Simulation summary

InRh2Pu2 (P4/mbm) | HISS | density of states within about 0.2 eV of the Fermi level: 0.359 states/eV per atom | spin polarisation near the Fermi level: -0.32 % | largest spin moment on one atom: 4.724 μB
Al7Sb5As2 (R3m) | r2SCAN | calculated band gap: 0.85 eV
Ru2RhNi2Ga5 (R-3m), on the lattice of Ru2RhNi2Al5 | r2SCAN-L | density of states within about 0.2 eV of the Fermi level: 0.405 states/eV per atom
InZnSr6 (Cmmm) | PBEsol | formation energy: -0.15 eV per atom
ZnTl2S2 (Ibam) | PBEsol | formation energy: -0.43 eV per atom
V5Nb (P-3m1), +1% strain applied along the [0001] axis | PBEsol | density of states within about 0.2 eV of the Fermi level: 1.638 states/eV per atom | energy relative to the unstrained cell: 0.532 meV/atom | uniaxial stress, positive in tension: 0.813 GPa
IrMnMoGe (F-43m) | rSCAN (remark: doubtful) | magnetic moment: 0.52 μB per atom
ordered Hg0.25Cd0.75S0.875Se0.125 (P3m1), under biaxial strain of +2% in the (11-20) plane, other dimensions fixed | PBEsol | energy relative to the unstrained cell: 7.874 meV/atom | mean in-plane stress, positive in tension: 2.418 GPa
C4H10Cl2N10Zn (C2/c), +3.6% biaxial strain in the (001) plane, other dimensions held | ωB97X | calculated band gap: 10.41 eV
C6H2Br2N2O (P212121), P = 1 GPa | HSE12s | calculated smallest direct gap: 2.672 eV
Si3Bi4 (P-43m) | WC | shear modulus (Hill average): 17.60 GPa | Young's modulus (Hill average): 46.35 GPa | elastic constant C11: 60.21 GPa | elastic constant C12: 33.20 GPa | elastic constant C44: 21.01 GPa | Poisson's ratio (Hill average): 0.317
In2AgAu2Ni (R3m) | HSE06 | calculated band gap: 0.00 eV
cubic potassium hexabromotellurate (Fm-3m) | HSE06 | electron effective mass: 0.40 electron masses
TaMnNi5Rh (Pmmm), +1.6% uniaxial strain along [010], other dimensions held | PET-OMat-S (machine-learned potential) | energy relative to the unstrained cell: 3.100 meV/atom | uniaxial stress, positive in tension: 4.899 GPa
Mn2VSi (P4/mmm), under biaxial strain of +3% in the (001) plane, other dimensions fixed | r2SCAN (remark: doubtful) | density of states within about 0.2 eV of the Fermi level: 0.598 states/eV per atom | mean Fermi velocity: 3.384 10⁵ m/s | spin polarisation near the Fermi level: -22.51 % | largest spin moment on one atom: 2.828 μB
2H-CuYO2 (P63/mmc), (10-10) plane strained biaxially by -1.2% | optB88-vdW | calculated band gap: 2.72 eV; vs measured: unstrained CuYO2 (phase not stated): optical gap = 3.5 eV
PtRbO6I (P-31c) | OFR2 (remark: doubtful) | hole mass (harmonic mean over directions): 5.437 m_e
ordered Mg0.25Cd0.25Hg0.5Se (I-42m) | PBEsol | volume: 28.1 Å³ per atom
CuIrSc2 (Fm-3m) | HISS | calculated band gap: 0.00 eV
ordered TiSe1.5Te0.5 (P-6m2), lattice fixed to that of Mo2Se3Te | HSE06+D3(BJ) | calculated band gap: 0.00 eV
Lu2CCl2 (R-3m), at 1 GPa | PBEsol+D3(BJ) | calculated band gap: 0.77 eV
WNb2Hf2C5 (R3m), ordering with R3m symmetry, 30% of pairs unlike | r2SCAN | formation energy: -0.73 eV per atom
In9Ir2Sr (P6/mmm), (11-20) plane strained biaxially by +1.2% | LDA | density of states within about 0.4 eV of the Fermi level: 0.333 states/eV per atom
nickel(II) oxide (R-3m), +1.5% uniaxial deformation along [1-100], cell otherwise fixed | PBEsol+U (remark: doubtful) | electron effective mass: 1.12 electron masses
GaAlCu2Y (I4mm), P = 20 GPa | PBEsol | volume: 14.5 Å³ per atom
C6H8I4Hg2N2 (P-1), at 2 GPa | HSE06+D3 | volume: 15.9 Å³ per atom
C16H8Te3 (P212121) | rVV10 (remark: doubtful) | hole mass (harmonic mean over directions): 2.288 m_e
PdPtCo2 (P4/mmm), +0.5% strain applied along the [001] axis | r2SCAN | volume: 13.3 Å³ per atom
ordered Cd0.75Hg0.25Se (R3m) | r2SCAN | volume: 29.0 Å³ per atom
AlRe8Ti3 (P3m1), (0001) plane strained biaxially by +3% | r2SCAN | strain normal to the (0001) plane: -2.763 %
Cu5Ni3 (P4mm) | EAM (force field) | bulk modulus: 150 GPa
AgYTe2 (C2/m) | PBEsol | formation energy: -0.91 eV per atom